Simulation summary

## Sb_i in amorphous AlN, Fermi level at mid-gap
PBEsol on r²SCAN geometries results
remark: not checked against measurements; a learned potential made the glass
energetically favored charge state: 1 e

## ZnSe in F-43m, No. 216, substitutional As on the Se site at the Zn-core 30° Shockley partial, Burgers vector 1/6⟨112⟩, line along ⟨110⟩, glide plane (111), core structure: glide set, unreconstructed, one defect per 16.0 Å of line
HSE06 on r²SCAN geometries results
remark: not checked against measurements
stable q (core site, EF − EV = Eg/2): -1 e
equilibrium charge state q in the bulk for EF = E_VBM + Eg/2: -1 e
Fermi level above the bulk VBM at which the defect in the bulk changes between charge states 0 and -1: 0.53 eV

## SiC in P6_3mc, No. 186, C-site N impurity at the basal 90° Shockley partial dislocation with Si core, 4H polytype, Burgers vector 1/3⟨1-100⟩, line along ⟨11-20⟩, glide plane (0001), core structure: glide set, with the single-period reconstruction, one defect per 12.3 Å of line
HSE06 on r²SCAN geometries results
remark: not checked against measurements
stable q (core site, EF − EV = Eg/2): 1 e
equilibrium charge state q in the bulk for EF = E_VBM + Eg/2: 1 e
ε(+1/0) − E_VBM,bulk at the core: 2.10 eV

## Si in Fd-3m, No. 227, 30° Shockley partial dislocation with an Zr interstitial, Burgers vector 1/6⟨112⟩, line along ⟨110⟩, glide plane (111), core structure: glide set, with its core atoms paired along the line, one defect per 15.4 Å of line
HSE06 on r²SCAN geometries results
remark: not checked against measurements
stable q (core site, EF − EV = Eg/2): 1 e
equilibrium charge state q in the bulk for EF = E_VBM + Eg/2: 1 e
ε(+2/+1) − E_VBM,bulk at the core: 0.31 eV
ε(+1/0) − E_VBM,bulk at the core: 0.71 eV
Fermi level above the bulk VBM at which the defect in the bulk changes between charge states +3 and +2: 0.01 eV
Fermi level above the bulk VBM at which the defect in the bulk changes between charge states +2 and +1: 0.16 eV

## Ca_i in amorphous Zr2Al2O7, Fermi level at mid-gap
DD-PBE0 on r²SCAN geometries results
remark: not checked against measurements; a learned potential made the glass
energetically favored charge state: 2 e

## CdTe in F-43m, No. 216, Na_i at the Cd core of the interstitial Frank partial dislocation, Burgers vector 1/3⟨111⟩, line along ⟨110⟩, fault plane (111), lowest core structure found, one defect per 18.5 Å of line
HSE06 on r²SCAN geometries results
remark: not checked against measurements
thermodynamically stable defect charge state at the core, EF at 65% of the band gap above the VBM: 1 e
lowest-formation-energy charge state in the bulk crystal, EF − EV = 65% of Eg: 1 e

## ZnS in F-43m, No. 216, O substituting for S at the S core of a 30° Shockley partial, Burgers vector 1/6⟨112⟩, line along ⟨110⟩, glide plane (111), core structure: glide set, unreconstructed, one defect per 15.2 Å of line
HSE06 on r²SCAN geometries results
remark: not checked against measurements
stable q (core site, EF − EV = Eg/2): 0.00 e
equilibrium charge state q in the bulk for EF = E_VBM + Eg/2: 0.00 e

## GaSb in F-43m, No. 216, missing gallium atom at the antimony-terminated core of the 30° Shockley partial, Burgers vector 1/6⟨112⟩, line along ⟨110⟩, glide plane (111), core structure: glide set, with its core atoms paired along the line, one defect per 17.3 Å of line
HSE06 on r²SCAN geometries results
remark: not checked against measurements; an electronic state is unsure
stable q (core site, EF − EV = Eg/2): -2 e
equilibrium charge state q in the bulk for EF = E_VBM + Eg/2: -3 e
Fermi level above the bulk VBM at which the defect in the bulk changes between charge states 0 and -1: 0.11 eV
Fermi level above the bulk VBM at which the defect in the bulk changes between charge states -1 and -2: 0.21 eV
Fermi level above the bulk VBM at which the defect in the bulk changes between charge states -2 and -3: 0.38 eV